DFT results

Within hybrid DFT (HSE06), the (C_O + Si_Zr) complex in monoclinic zirconia (charge -1, spin 1/2, on the O site with 4 Zr at a mean 2.21 Å, about C1 symmetry, nucleus: C with 1 Si at 1.86 Å and 3 Zr at 2.35 to 2.57 Å, part of the defect and with the most spin) (remark: this charge is never the stable one) is found to have a ¹³C hyperfine A-tensor eigenvalue closest to zero of -10.1 MHz, an intermediate-magnitude principal value of the ¹³C hyperfine tensor of -13.1 MHz, a largest-magnitude principal value of the ¹³C hyperfine tensor of 166 MHz and a core-polarization correction to the ¹³C Fermi-contact hyperfine coupling of -69.3 MHz. AlH(CH3)2* → AlH(CH3)* + CH3* on Cl-precovered (8.6 nm⁻²) Al/Sc-terminated Al3Sc(111) (A = 1.16 nm²) was studied in harmonic transition-state theory on rev-vdW-DF2 (remark: this method missed its lab check on clean surfaces' barriers; any barrier to entering the layer is left out), where its log₁₀ of the reaction probability per gas-surface collision at 300 °C, without blocking by the layer equals -5.8. Within RPBE//rev-vdW-DF2, the reaction Al(CH3CH(CH2)CH3)Br2* → Al(CH3CH(CH2)CH3)Br* + Br* on Al-terminated D023-ZrAl3(110) is found to have a forward activation barrier from the adsorbed reactant of 0.01 eV and a transition-state energy referenced to the vapor-phase reactant of -0.96 eV. Within r2SCAN ΔSCF on r2SCAN+rVV10 geometries, an O atom (bonded to C and Si; one of 3 alike) of intact adsorbed Si(OEt)4 on a-Al2O3 with OH coverage of 7.2 nm⁻² (adsorption density 0.45 nm⁻²) (remark: not checked against measurements; one small patch, and a learned potential made the glass; the surface is metastable, as it has a lower form) is found to have an O 1s binding energy shift vs. O bound to C and Si in gaseous Si(OEt)4 of 0.46 eV, an initial-state part of the O 1s shift (relative to O bonded to C and Si in gaseous Si(OEt)4) of 1.11 eV and a final-state (screening) part of the O 1s shift (relative to O bonded to C and Si in gaseous Si(OEt)4) of -0.65 eV. Within DFT (r2SCAN), an O atom (bonded to 1 In and 3 Zn; 2.94 Å from the defect) at an O vacancy holding two H (charge +2; as one H on metal and a hydroxyl; the missing O was bonded to 4 Zn; nearest metals Zn at 1.9 Å, Zn at 1.9 Å, Zn at 2.1 Å, Zn at 3.2 Å and Zn at 3.4 Å) in a-InZnO (In:Zn = 1:3) (remark: such values missed their lab check; a learned potential made the glass) is found to have a NQCC C_Q for ¹⁷O of 3.08 MHz and a ηQ of 0.30. An In atom (with a share of the trapped electrons; neighbours O at 2.06, 2.06, 2.15 and 2.41 Å; nearest metal In at 2.83 Å; 4.22 Å from the defect) at interstitial H (charge -1; as a hydroxyl; nearest metals In at 2.6 Å, In at 3.0 Å, In at 3.0 Å, In at 3.3 Å and In at 3.3 Å) in a-InZnO (In:Zn = 5:1) was studied in DFT (r2SCAN) (remark: such values missed their lab check, which had only other elements; a learned potential made the glass; the structure isn't a minimum in HSE06; it may ionize in a larger cell; metals trap two of the electrons, and in HSE06 such forms are almost never as stable as charge +1; includes a lasting rearrangement of the glass), where its quadrupole coupling constant C_Q of ¹¹⁵In equals 201 MHz and its ηQ equals 0.47. Within RPBE//rev-vdW-DF2, AlH(CH3)2Cl* + RuCl3* → Ru(CH3)Cl3* + AlH(CH3)Cl* on RuAl(110) (Al/Ru termination) (remark: only an estimate, as no saddle converged) is found to have an ETS − EIS, with the reactants adsorbed separately as the initial state of 0.47 eV. Within DFT (PBEsol), interstitial Ta in wurtzite GaN in P63mc (charge +3) (remark: rough, as a distortion around the defect is nearly unstable) is found to have an on-site force constant of Ta along the softest direction of 15.7 eV/Å², a Ta self-force constant in the principal direction of intermediate stiffness of 31.0 eV/Å² and a maximum principal value of the onsite force-constant tensor Φii of the tantalum atom of 42.3 eV/Å².